Computed values

At the rev-vdW-DF2 level, WMoS2Te2 in P-6m2, No. 187 (-1% biaxial strain in the (10-10) plane) shows an energy difference ΔE with respect to the unstrained lattice of 0.820 meV/atom and an average in-plane stress (tensile positive) of -0.913 GPa.
According to TPSS, tungsten molybdenum selenide (W3MoSe8) in Imm2, No. 44 has a calculated Eg (direct) of 1.213 eV.